Calculated properties

Formula & Symmetry & Functional & net magnetic moment μ [μB/atom] \\
\hline
trifluorosulfonium tetrafluoroborate & P3 & r2SCAN+rVV10 & 0.00 \\